Calculated properties

Formula	Symmetry	System	lab value	Functional	Remark	Result
Nb3Ru2Mo4	P-3m1	-	-	r2SCAN	-	volume 15.9 Å^3/atom
SnAgZn2Pd4	P4/mmm, #123	-	-	PET-OMAD-S (machine-learned potential)	without LO-TO splitting	highest-frequency Γ mode without LO–TO splitting 205 cm-1
BaZrO3	C2221	on the lattice of BaTiO3	unstrained BaZrO3 (cubic perovskite, Pm-3m): band gap = 5.3 eV	HSE06	-	theoretical band gap 4.65 eV
Rb2KCl3	P-3m1	-	-	PET-MAD-S 1.6 (machine-learned potential)	-	volume 34.4 Å^3/atom